{"formula": "dicopper tin trisulfide", "sg": "Cc", "case": "uniaxially strained by -2.4% along [010]", "xc": "DFT-PBEsol", "longest distance from Sn to its first shell of neighbours [Å]": 2.514, "mean transverse strain [%]": 0.797}